{"compound": "monoclinic RhIrSb2S2", "space_group": "P2_1, monoclinic", "method": "r2SCAN", "cell volume per atom [Å³/atom]": 18.6}
{"compound": "trigonal PbGeAsO6", "space_group": "P312, trigonal", "method": "r2SCAN+rVV10", "cell volume per atom [Å³/atom]": 11.6}
{"compound": "trigonal Ba3CaMg5Bi6", "space_group": "P31m, trigonal", "method": "r2SCANh", "cell volume per atom [Å³/atom]": 35.3}
{"compound": "tetragonal MgZn4Be3Te8", "space_group": "P-4, tetragonal", "method": "HSEsol", "cell volume per atom [Å³/atom]": 26.1}
{"compound": "K2Na2Sn2Sb2IBr", "space_group": "R3m", "method": "HSE06+D3", "cell volume per atom [Å³/atom]": 31.9}
{"compound": "rhombohedral HgScO2", "space_group": "R-3m, rhombohedral", "method": "PBEsol", "cell volume per atom [Å³/atom]": 14.5}
{"compound": "rhombohedral V3Os5CuGe", "space_group": "R3m, rhombohedral", "method": "r2SCAN", "cell volume per atom [Å³/atom]": 13.4}
{"compound": "tetragonal CaNi2Si2", "space_group": "I4/mmm, tetragonal", "method": "r2SCAN", "cell volume per atom [Å³/atom]": 15.1}
{"compound": "CaDy2Ta2WN6", "space_group": "C2221", "method": "r2SCAN", "cell volume per atom [Å³/atom]": 11.8}
{"compound": "tetragonal Li2BaGeTe4", "space_group": "I-42m, tetragonal", "method": "r2SCAN+rVV10", "cell volume per atom [Å³/atom]": 31.7}
{"compound": "trigonal Rb3Er2Cl9", "space_group": "P-3m1, trigonal", "method": "r2SCAN+rVV10", "cell volume per atom [Å³/atom]": 29.5}
{"compound": "Sc3Sb2Te", "space_group": "Immm", "method": "r2SCAN+rVV10", "cell volume per atom [Å³/atom]": 25.2}
{"compound": "monoclinic calcium monocarbide", "space_group": "C2/c, monoclinic", "method": "r2SCAN", "cell volume per atom [Å³/atom]": 22.6}
{"compound": "Re4Os2Ir", "space_group": "P63/mmc", "method": "r2SCAN", "cell volume per atom [Å³/atom]": 14.4}
{"compound": "rhombohedral HgBSe", "space_group": "R-3m, rhombohedral", "method": "r2SCAN+rVV10", "cell volume per atom [Å³/atom]": 19.9}
{"compound": "trigonal W8Se9S16", "space_group": "P-3, trigonal", "method": "r2SCAN+rVV10", "cell volume per atom [Å³/atom]": 20.5}
{"compound": "orthorhombic K2Hg2Sb2Te5Se", "space_group": "Pmn2_1, orthorhombic", "method": "r2SCANh", "cell volume per atom [Å³/atom]": 37.5}
{"compound": "CaY2Se3", "space_group": "P-3m1", "method": "r2SCAN", "cell volume per atom [Å³/atom]": 24.6}
{"compound": "orthorhombic La2AcTa3O12", "space_group": "Cmc2_1, orthorhombic", "method": "r2SCAN", "cell volume per atom [Å³/atom]": 13.9}
{"compound": "trigonal RuSiP3", "space_group": "P-31c, trigonal", "method": "r2SCAN", "cell volume per atom [Å³/atom]": 14.9}
{"compound": "trigonal LiPd2Be15", "space_group": "P3m1, trigonal", "method": "r2SCAN", "cell volume per atom [Å³/atom]": 8.9}
{"compound": "LaInSe2", "space_group": "Amm2", "method": "r2SCAN+rVV10", "cell volume per atom [Å³/atom]": 26.2}
{"compound": "tetragonal Ti2Co4BeSi", "space_group": "I4_1/amd, tetragonal", "method": "r2SCAN", "cell volume per atom [Å³/atom]": 11.3}
{"compound": "rhombohedral SnGe2Te4", "space_group": "R-3m, rhombohedral", "method": "rev-vdW-DF2", "cell volume per atom [Å³/atom]": 29.1}